Simulation summary

Zr2Ni4ZnAl in P-3m1 / PBEsol (remark: without LO-TO splitting) / ω_max(Γ) 359 cm^-1
C₃FLaLiO₉Y in P3m1, no. 156 / PBEsol (remark: doubtful: the cell and its end members may not have kept one structure) / mixing energy relative to LiLa₂C₃O₉F and LiY₂C₃O₉F in the P-6m2 structure 3.355 meV atom⁻¹
MgTaTi in P4/nmm, no. 129 / PBEsol / room-temperature resistivity 54.7 micro-ohm cm
WMoN2 in P3m1 / HSE06 / elastic modulus C13 271.2 GPa / elastic modulus C33 690.2 GPa / elastic modulus C44 55.49 GPa / Poisson's ratio (Hill) 0.373 / longitudinal wave speed c_L in a polycrystal 6.178 km/s / transverse wave speed c_T in a polycrystalline solid 2.776 km/s
In3B2P3As2 in Imm2 / MACE-MPA-0 (machine-learned potential) / atomic volume 20.9 Å³ per atom
stannite Cu2CdSnSe4 in I-42m / SevenNet-l3i5 (machine-learned potential) / frequency of the lowest Γ-point optical mode (negative values denote imaginary frequencies) 45.33 cm^-1
AlCdCrF₆ in P312, no. 149, on the lattice of CrCdInF6 / r²SCAN / magnetic moment per atom 0.33 μB per atom
SrLaAsS in R3m / r²SCAN / lattice parameter along the a axis 4.356 Å / unit-cell parameter c 21.22 Å / density 4.763 g/cm^3 / average nearest-neighbor distance ⟨d_NN⟩ 3.039 Å / distance from lanthanum to the closest atom in its first coordination shell 2.995 Å / longest La bond length in the first coordination shell 3.059 Å
Te₂Zr in P2₁/m, no. 11 / PET-OMAD-S (machine-learned potential) / atomic volume 27.6 Å³ per atom
ordered In₀.₂₅Ga₀.₇₅P₀.₅Sb₀.₅ in P-4m2, no. 115, -1% biaxial strain in the (001) plane / r2SCANh / calculated bandgap energy 0.85 eV
ClCsF₂ in R-3m, no. 166 / LDA / mean high-frequency relative permittivity 2.115 / long-wavelength refractive index n_∞ averaged over polarisation directions 1.454 / n_e − n_o 0.193
NiAuTe in P4/nmm / HSE06 / frequency of the lowest Γ-point optical mode (negative values denote imaginary frequencies) 38.79 cm^-1
Al₂Se₃ in Cc, no. 9, -2% biaxial strain in the (001) plane / PBEsol (remark: without LO-TO splitting) / ω_max(Γ) 422 cm^-1
ZnPtAs in F-43m / PBEsol / atomic volume 17.4 Å³ per atom
Al₆As₄InSb₃ in C2/m, no. 12, at 8 GPa / r²SCAN / lattice parameter along the a axis 12.57 Å / length of lattice vector b 3.711 Å / unit-cell parameter c 11.62 Å / density 5.779 g/cm^3 / average nearest-neighbor distance ⟨d_NN⟩ 2.593 Å / distance from aluminum to the closest atom in its first coordination shell 2.498 Å
inverse Heusler Fe₂NiSi / HSE06 / atomic volume 11.3 Å³ per atom